Calculated properties

[PBEsol at r²SCAN's lattice] cubic Y2O3 in Ia-3, Al on Y's site next to Zr on Y's site, charge +2, C1 symmetry, local vibrational mode: the only one found about its light atoms, mainly a stretch of O-Al (remark: its lab check passed, but had no case like this; may lie within the host's longitudinal optical band): harmonic vibrational wavenumber = 592 1/cm
[r²SCAN on r²SCAN+rVV10 geometries] GeSe2 (amorphous), reaction Ge-Se + H2S → Ge-SH + H-Se of one molecule with one Ge-Se bond, at one 2.39 Å bond picked as typical, with the attacked Ge bonded to 4 Se, and the leaving Se to 1 Se and 1 Ge at an angle of 102° to the bond (remark: barely checked against measurements; a learned potential made the glass; probably about 0.2 eV too low, to judge by coupled cluster on molecules; the highest of 3 saddles): energy barrier relative to the most stable pre-reaction complex at the bond = 0.65 eV
[hybrid DFT (HSE06)] Hf replacing Si near the interface of HfO2 on Si(001), 8.1 Å into the Si from interface 2, the lower (001) face of Si against HfO2, at a site bonded to 4 Si (remark: one site in one model; one charge is only metastable; includes a wider rearrangement of the stack; its depth differs with its charge; includes rebonding): vertical transition level relative to the Si valence band maximum, q = +1 → 0 = 0.34 eV, lattice relaxation energy following the vertical +1 → 0 transition = 0.71 eV, 1D configuration coordinate offset ΔQ, charge states +1/0 = 24.2 amu^½ Å
[r²SCAN+rVV10] β-Si3N4(0001) with OH and NH coverages of 6.0 and 6.0 nm⁻², band of the N-H stretch of hydrogen-bonded NH bonded to two Si (one mode per cell) at the reacting site after the step O-H* + HfCl4 → O-HfCl3* + HCl, cell area 1.5 nm² (remark: such values missed their lab check in r2SCAN+rVV10; the product may have lower forms; rough for a hydrogen-bonded group): anharmonic vibrational frequency in the Morse approximation = 3332 1/cm
[DFT (PBEsol)] CdPt2Ca2 in Immm (remark: not checked against measurements): ballistic conductance per unit area across the (001) plane = 0.374 ×10¹⁵ S/m², ballistic conductance per unit area across the (100) plane = 0.586 ×10¹⁵ S/m², ballistic conductance per unit area across the (010) plane = 0.543 ×10¹⁵ S/m², ballistic conductance per unit area across the (110) plane = 0.585 ×10¹⁵ S/m², ballistic conductance per unit area across the (101) plane = 0.581 ×10¹⁵ S/m², ballistic conductance per unit area across the (011) plane = 0.510 ×10¹⁵ S/m²
[r²SCAN+rVV10] wurtzite polymorph of GaN with As substituting for 4.17 of every 100 anions, no applied stress or strain, modeled with a Ga48N46As2 cell: mean Z* of Ga normal to the c axis = 2.64 e, average Born effective charge of Ga along the c axis = 2.81 e, mean Z* of N normal to the c axis = -2.70 e, average Born effective charge of N along the c axis = -2.83 e, mean Z* of As normal to the c axis = -1.42 e, average Born effective charge of As along the c axis = -2.16 e
[RPBE//rev-vdW-DF2] decomposition of SiH2I2* to SiHI2* + H* over silicon-terminated TaSi2(10-12) with preadsorbed iodine (6.5 atoms/nm²), surface cell area 1.53 nm² (remark: the surface itself rearranges; an adsorbed state may be short-lived; it may split as it lands; the barrier may be far too high, as the path may not begin at the reactant's lowest pose; the search may have missed a lower arrangement of the layer; a lower path, on which other bonds change too, may exist; the reactant is unbound in this method, so this means little): activation energy from the adsorbed reactant = 3.38 eV
[DFT (r2SCAN)] alpha-alumina in R-3c, bismuth at the aluminum position, net spin moment: 1 μB for charge +1, 0 μB for charge 0 (remark: this method missed its lab check): (1+/0) charge transition level above the VBM = 2.06 eV, (1+/0) charge transition level below the CBM = 5.09 eV